Calculated properties

At the r2SCAN+U level, triclinic Co3MnF12 (P-1) shows a maximum on-site magnetic moment of 3.23 Bohr magnetons, a μ0M of 0.00 T and an energy by which FM order is favored over the best competing order of -112 meV per magnetic atom.
According to r2SCAN+rVV10, cubic K2Cu3SiF12 (Pn-3m) has a maximum on-site magnetic moment of 0.72 Bohr magnetons, a μ0M of 0.00 T and an energy by which FM order is favored over the best competing order of -96.4 meV per magnetic atom.
At the DFT-r2SCAN level, orthorhombic Rb2MgVCl6 (Pmma) shows a maximum on-site magnetic moment of 2.40 Bohr magnetons, a μ0M of 0.00 T and an energy by which FM order is favored over the best competing order of -143 meV per magnetic atom.
According to DFT-r2SCAN, Li2Ag5F12 (Pnnn) has a maximum on-site magnetic moment of 0.54 Bohr magnetons and a μ0M of 0.05 T.